Simulation summary

the gas-phase DEA reaction SiFBr2 + e⁻ → SiBr2 + F⁻ was studied in B2GP-PLYP-D3(BJ)//ωB97X-D3(BJ) (remark: not checked against measurements), where its thermochemical threshold at 0 K equals 1.29 eV.

Within ωB97M-V//ωB97X-D3(BJ), the gas-phase DI channel e⁻ + GeH3Cl → 2e⁻ + GeH2Cl⁺ + H (remark: not checked against measurements) is found to have a thermochemical threshold at 0 K of 11.42 eV.

the CH3⁻ + I dissociation channel of electron attachment to an isolated CH3I molecule was studied in B2GP-PLYP-D3(BJ)//ωB97X-D3(BJ) (remark: not checked against measurements), where its thermochemical threshold at 0 K equals 2.33 eV.

Within ωB97M-V//ωB97X-D3(BJ), the gas-phase dissociative ionization e⁻ + ZnMe(nPr) → ZnMe + nPr⁺ (rearranged) + 2 e⁻ (remark: not checked against measurements) is found to have a thermochemical threshold at 0 K of 10.01 eV.

Within PBE0-D3(BJ)//ωB97X-D3(BJ), the gas-phase DI channel e⁻ + MoClBr4 → 2e⁻ + MoClBr3⁺ + Br (remark: not checked against measurements) is found to have a thermochemical threshold at 0 K of 9.75 eV.

the C2HF3⁻ + H dissociation channel of electron attachment to an isolated CHF2CHF molecule (parent molecule: 1,2,2-trifluoroethyl radical) was studied in PBE0-D3(BJ)//ωB97X-D3(BJ) (remark: not checked against measurements), where its thermochemical threshold at 0 K equals 2.45 eV.

the SnH2 + Cl⁺ + 2e⁻ channel in the electron ionization of gas-phase SnH2Cl was studied in ωB97M-V//ωB97X-D3(BJ) (remark: not checked against measurements), where its thermochemical threshold at 0 K equals 15.84 eV.

Within PBE0-D3(BJ)//ωB97X-D3(BJ), electron-impact ion-pair formation from gas-phase ZrO(OH)2 yielding ZrO(OH)⁺ and OH⁻ (remark: not checked against measurements) is found to have a thermochemical threshold at 0 K of 10.21 eV.

the gas-phase ion-pair formation e⁻ + AsH2(iPr) → AsH(iPr)⁺ (rearranged) + H⁻ + e⁻ was studied in PBE0-D3(BJ)//ωB97X-D3(BJ) (remark: not checked against measurements), where its thermochemical threshold at 0 K equals 10.14 eV.

Within B2GP-PLYP-D3(BJ)//ωB97X-D3(BJ), electron-impact ion-pair formation from gas-phase TeCl(SH) yielding TeCl⁺ and SH⁻ (remark: not checked against measurements) is found to have a thermochemical threshold at 0 K of 8.81 eV.

the gas-phase dissociative ionization e⁻ + SiH2(iPr) → SiH(iPr)⁺ + H + 2 e⁻ was studied in PBE0-D3(BJ)//ωB97X-D3(BJ) (remark: not checked against measurements), where its thermochemical threshold at 0 K equals 10.62 eV.

Within B2GP-PLYP-D3(BJ)//ωB97X-D3(BJ), the gas-phase dissociative electron attachment e⁻ + Si(NEt2)2 → Si(NEt2)⁻ + NEt2 (remark: not checked against measurements; a ground state's spin is unsure) is found to have a thermochemical threshold at 0 K of 3.39 eV.